Compound	Symmetry	Method	Remark	Energy of formation [eV/atom]
La2FeAlO6	I4/m, #87	r2SCAN+rVV10	not the ground state	-3.25
LuCu2GaS4	I-4, #82	r2SCAN	-	-1.05
ZrTiBSe	P-6m2, #187	LAK	-	-1.02
Hf3ZrSe6Te2	P2/m, #10	mBEEF	doubtful: it includes the strain energy of another functional's geometry	-1.27
AuInTe2	R3m, #160	MACE-MPA-0 (machine-learned potential)	-	-0.25
RuCu7	P4/mmm, #123	r2SCAN	-	0.15
Zr3Ti2Zn	P4/mmm	r2SCAN	-	-0.04
AgCu2Sn2	P-6m2, #187	rVV10	-	0.22
In2GaP3	Cmc2_1, #36	PBEsol	doubtful: two programs disagree under PBEsol	-0.25
BeMgSnSiP4	I-4	LDA	doubtful: it includes the strain energy of another functional's geometry	-0.28
CoPdAgIn	Pmmm, #47	r2SCAN	-	-0.06
MgGaPd2	Fm-3m, #225	r2SCAN	-	-0.71
In2PbCl6	R3, #146	PET-OMat-S (machine-learned potential)	-	-1.26
ZrNiSi	I4/mmm, #139	MS2	doubtful: it includes the strain energy of another functional's geometry	-0.79
In3Ga5P8	R3m	AM05	doubtful: it includes the strain energy of another functional's geometry	-0.30
Y3AlN	Pm-3m, #221	LDA	-	-1.13
Mg3Cu3Ge	R-3m, #166	HSE06	-	0.00
HfTiNb2Se8	C2/m	optPBE-vdW	-	-1.03
ordered Ba0.75Ca0.25	P4/mmm, #123	LDA	-	0.02
Zr3PdZn2	P4/mmm, #123	LDA	-	-0.38
ZrWSe2Te2	P2/m	vdW-DF3-opt2	-	-0.59
BaPdGe3	I4mm, #107	MACE-MPA-0 (machine-learned potential)	-	-0.57
ScAu5	F-43m, #216	r2SCAN	-	-0.30
LaCuGa	Imm2, #44	r2SCAN-L	doubtful: it includes the strain energy of another functional's geometry	-0.51